double perovskite ZnUBa2O6, +3% biaxial strain in the (001) plane by DFT (r2SCAN) => lowest optical phonon at the zone centre (negative if imaginary) -61.38 cm⁻¹, mean electronic relative permittivity 4.452, long-wavelength refractive index (mean over directions) 2.110
tetragonal SnSc2Te (No. 122) by DFT (PBEsol) => lowest optical phonon at the zone centre (negative if imaginary) -25.40 cm⁻¹
hexagonal ordered Mg0.5Zn0.5Se (No. 187), +1% uniaxial strain along [0001] by DFT (LDA) => lowest optical phonon at the zone centre (negative if imaginary) -89.08 cm⁻¹
NbTi2Si2C5 (P3m1) by hybrid DFT (HSE06) => lowest optical phonon at the zone centre (negative if imaginary) 60.44 cm⁻¹
tetragonal TaCa2ScO6 (No. 123) by MACE-MPA-0 (machine-learned potential) => lowest optical phonon at the zone centre (negative if imaginary) -133.8 cm⁻¹
Sc2CoVO6 (R3) by MACE-MPA-0 (machine-learned potential) => lowest optical phonon at the zone centre (negative if imaginary) -68.56 cm⁻¹
tetragonal Ga4Ru5Mn (No. 123) by MACE-MPA-0 (machine-learned potential) => lowest optical phonon at the zone centre (negative if imaginary) 66.68 cm⁻¹
orthorhombic Bi2S2Te (No. 71) by rev-vdW-DF2 => lowest optical phonon at the zone centre (negative if imaginary) -39.95 cm⁻¹
monoclinic ordered Sr0.5Ca0.5Se2 (No. 12) by MACE-MPA-0 (machine-learned potential) => lowest optical phonon at the zone centre (negative if imaginary) 42.71 cm⁻¹
Ga2Sb2Se3Te3 (Imm2) by PET-MAD-S 1.6 (machine-learned potential) (remark: doubtful: it relaxed to a cell whose proportions differ from the given one's by over 8%) => lowest optical phonon at the zone centre (negative if imaginary) -87.16 cm⁻¹
rhombohedral ordered Mg0.25Cd0.25Hg0.5Te (No. 160) by PET-MAD-S 1.6+D3(BJ) (machine-learned potential) => lowest optical phonon at the zone centre (negative if imaginary) 13.51 cm⁻¹
ScGaO3 (P63/mmc) by DFT (PBEsol) => lowest optical phonon at the zone centre (negative if imaginary) 71.36 cm⁻¹, mean electronic relative permittivity 4.816, long-wavelength refractive index (mean over directions) 2.195, birefringence (extraordinary less ordinary index) -0.076